Within r²SCAN molecular dynamics, a struck N lattice atom in B1 N1 (hexagonal BN structure, atom with 3 B neighbours, 192 atoms at 0 K, lattice from r2SCAN+rVV10, recoil direction [1 -0.55 -0.45 -0.43] (45° from a bond), passing 0.6 Å from the N atom 5.0 Å along the path, one run with a 24.8 eV recoil) is found to have a recoil atom kinetic energy after 26.42 fs of 2.03 eV, a recoil atom kinetic energy after 39.91 fs of 1.94 eV, a recoil atom kinetic energy after 59.09 fs of 0.23 eV, a recoil atom kinetic energy after 87.46 fs of 0.17 eV and a recoil atom kinetic energy after 130.4 fs of 0.12 eV.